With RPBE on rescaled PBEsol geometries, we obtain for the {100}-microfaceted close-packed step (A step) on the (111) surface of Al3Sc (scandium trialuminide) (L12 structure, unreconstructed, one layer high, from the vicinal (223) surface with terraces 11.6 Å wide, lowest-energy edge termination in PBEsol at midway chemical potentials, whose least coordinated atom is Sc with 7 neighbours, with 0.33 more Sc atoms per period than the crystal and its terraces would have) (remark: such dipoles came out smaller than the few measured ones) a step-edge dipole p_step per unit cell along the step (positive if the work function drops) of 0.538 D. With HSE06 on r2SCAN geometries, we obtain for an O atom (bonded to 2 In and 2 Ga; 2.81 Å from the defect) at interstitial H (charge +1; as a hydroxyl; nearest metals Zn at 2.5 Å, In at 2.8 Å, In at 2.8 Å, Ga at 3.0 Å and In at 3.1 Å) in a-InGaZnO4 cooled at a rate of 270 × 10¹² K/s (remark: such values missed their lab check; a learned potential made the glass) a ¹⁷O quadrupole coupling constant (C_Q) of 3.54 MHz. With transition-state theory on rev-vdW-DF2//r2SCAN+rVV10, we obtain for the reaction O-H* + SiMe3(NMe2) → O-SiMe3* + HNMe2 (SiMe3(NMe2) = (dimethylamino)trimethylsilane) on amorphous SiO2 surface with an OH density of 4.1 nm⁻² (lateral cell area 1.45 nm², under 10 Pa of gas) (remark: not checked against measurements; one patch of a glass that a learned potential made; the slab has a lower form) an activation energy from the local Arrhenius slope for gaseous product desorption at 250 °C of 0.39 eV and a log10 k_des (k_des in s⁻¹) for the gaseous product at 250 °C of 12.0. Calculations on the reaction CH3C(CH)N* → CH3CN* + CH* on Mo(110) with r2SCAN+rVV10//rev-vdW-DF2 (remark: not checked against measurements) yield an energy of reaction with all species adsorbed separately of -0.81 eV. With rev-vdW-DF2, we obtain for C2* → 2 C* on the Ru(10-11) surface (remark: not checked against measurements) an energy of reaction with all species adsorbed separately of -1.58 eV. With r2SCAN on r2SCAN+rVV10 geometries, we obtain for an Al atom (in C4H10AlO; bonded to O and C, and to Si of the surface) of the adsorbed product of the step Si-H* + AlMe2(OiPr) → Si-AlMe(OiPr)* + CH4 on H-terminated Si(100)-(2×1) (one H per dimer atom) (θ = 0.85 nm⁻²) (remark: the product may have lower forms) a Q_Bader of Al (ground state) of 2.17 e, a Bader atomic charge q(Al) in the core-hole final state, hole charge counted of 1.54 e and a Bader electrons gained by the adsorbate upon core-hole creation (overestimates the charge transfer) of 1.17. With r2SCAN, we obtain for the N(i) defect in Al2Y [Fd-3m] (remark: not checked against measurements) a relative formation energy of N (most stable site = 0) under extreme Al-rich conditions, at which a native defect forms at no energy cost of 0.00 eV, a relative formation energy of N (most stable site = 0) under extreme Y-rich conditions, at which a native defect forms at no energy cost of 0.00 eV and an E_f − E_f,min for N sites at mid-range chemical potentials of 0.00 eV. Calculations on the O(i) defect in monoclinic zirconium(IV) oxide (lowest formation energy configuration for each q) with HSE06 (remark: not checked against measurements) yield a variation in defect formation energy with Fermi level at the top of the valence band, charge state +2, isotropic volume change of -1.5% of 78 meV, a variation in defect formation energy with Fermi level at the top of the valence band, charge state +2, isotropic volume change of +1.5% of -108 meV, a change in defect formation energy at -2% biaxial strain in the (001) plane for charge state +2, with the Fermi level at the VBM of 102 meV, a change in defect formation energy at +2% biaxial strain in the (001) plane for charge state +2, with the Fermi level at the VBM of -157 meV, a change in defect formation energy at -1% strain under uniaxial stress along [100], charge state +2, Fermi level at the VBM of -13 meV and a change in defect formation energy at +1% strain under uniaxial stress along [100], charge state +2, Fermi level at the VBM of 6 meV. With r2SCAN, we obtain for the [1-10] symmetric tilt boundary Σ17(223) in Cu (fcc) (remark: not checked against measurements; may depend on the cell's size) a separation work of 2.77 J/m2. Calculations on gamma2′-AuCd with PBEsol (remark: not checked against measurements) yield a specific Sharvin conductance, (111) plane of 0.826 ×10¹⁵ S/m² and a ballistic conductance per area, mean over all planes of 0.832 ×10¹⁵ S/m². With transition-state theory on r2SCAN+rVV10, we obtain for the reaction Hacac → acac* + H* (by O-H scission, opening one of the surface's Si-N bonds; Hacac = acetylacetone (enol)) on non-crystalline Si3N4 with 4.3 surface NH2 and 4.3 surface NH per square nanometer (lateral cell area 1.16 nm², under 10 Pa of gas) (remark: this method missed its lab check on sticking probabilities; its edge-sharing tetrahedra may be unusually reactive; one patch of a glass that a learned potential made; the slab has a lower form; with estimated vibrations) a log10 of the attempt frequency for reaction from the adsorbed state in s⁻¹ at 250 °C of 11.6 and a log10 of the forward rate constant from the adsorbed state (s⁻¹) at 250 °C of 8.5. Calculations on an O atom (bonded to 4 In; 2.93 Å from the defect) at an O vacancy (charge +2; the missing O was bonded to 2 In, 1 Ga and 1 Zn; nearest metals Ga at 1.7 Å, Zn at 2.1 Å, In at 2.4 Å, In at 2.5 Å and In at 3.5 Å) in amorphous In-Ga-Zn-O (In:Ga:Zn = 2:3:1) with HSE06 on r2SCAN geometries (remark: such values missed their lab check; a learned potential made the glass; includes a lasting rearrangement of the glass) yield a ¹⁷O quadrupole coupling constant (C_Q) of 2.74 MHz.